Crystal, Space group, Theory, Remark, net spin moment [μ_B/atom]
iron titanium oxide (Fe7Ti3O15), "Cc, no. 9", r2SCAN+U, -, 0.00
Ta-Nb-Ru compound Ta4Nb4Ru, "I4/mmm, no. 139", r2SCAN, -, 0.00
ThGeTe, "I4/mmm, no. 139", r2SCAN, -, 0.00
molybdenum phosphide (MoP2), "Cmc2_1, no. 36", r2SCAN, -, 0.00
Y-Ir-Al compound YIrAl, "Pnma, no. 62", PBEsol, -, 0.00
zinc vanadium oxide (Zn2V4O9), "P-1, no. 2", r2SCAN+U, -, 0.40
Al2SnGeS6, "Fdd2, no. 43", r2SCAN+rVV10, -, 0.00
Sm-Rh-Sn compound SmRhSn, "P-62m, no. 189", r2SCAN, 4f moments left out, 0.00